First-principles data

Calculations on La₂Rh₂Au [P2/m] with r2SCAN-L yield a near-Fermi-level density of states (DOS, window half-width ≈ 0.4 eV) of 0.628 states/eV per atom.
Calculations on a lutetium-on-scandium substitution (Lu_Sc) in Sc₂IrNi₃ [R3̄m] (1 of 8 replaced) with HISS yield a near-Fermi-level density of states (DOS, window half-width ≈ 0.4 eV) of 0.539 states/eV per atom.
Calculations on NbO₂ [Pnma] with LDA yield a near-Fermi-level density of states (DOS, window half-width ≈ 0.4 eV) of 0.557 states/eV per atom.
Calculations on MoAl₅ [R3̄c] with r2SCAN yield a near-Fermi-level density of states (DOS, window half-width ≈ 0.4 eV) of 0.258 states/eV per atom.
With PBEsol, we obtain for a neutral palladium vacancy defect (Vac_Pd) in PdF₃ [R3̄c] (32-site supercell) a near-Fermi-level density of states (DOS, window half-width ≈ 0.4 eV) of 0.822 states/eV per atom.
With HSE12s, we obtain for Hf₅Ti₂C₇ [C2/m] a near-Fermi-level density of states (DOS, window half-width ≈ 0.4 eV) of 0.101 states/eV per atom.
Calculations on neutral zirconium on the zinc site (Zr_Zn) in ZrCu₉Zn₂ [C2/m] (36-site supercell) with HISS yield a near-Fermi-level density of states (DOS, window half-width ≈ 0.4 eV) of 0.339 states/eV per atom.
With r2SCAN, we obtain for a hafnium-on-gold substitution (Hf_Au) in B11 TiAu (1 of 16 replaced) a near-Fermi-level density of states (DOS, window half-width ≈ 0.4 eV) of 0.674 states/eV per atom.
With r2SCAN, we obtain for V substituting for Re (site 1 of 2) in Re3MoO12 [Pmmm] (1 in 6) a near-Fermi-level density of states (DOS, window half-width ≈ 0.4 eV) of 0.167 states/eV per atom.
With r2SCAN, we obtain for YbPtGe [Pnma] (remark: doubtful) a near-Fermi-level density of states (DOS, window half-width ≈ 0.4 eV) of 3.710 states/eV per atom.
With LDA, we obtain for a neutral copper vacancy defect (Vac_Cu) (site 4 of 4) in Cu₈In₃Sn [Cm] (36-site supercell) a near-Fermi-level density of states (DOS, window half-width ≈ 0.4 eV) of 0.263 states/eV per atom.
With r2SCAN, we obtain for an indium-on-scandium substitution (In_Sc) in Sc₂ZrN₂ [R3̄m] (1 of 14 replaced) a near-Fermi-level density of states (DOS, window half-width ≈ 0.4 eV) of 0.495 states/eV per atom.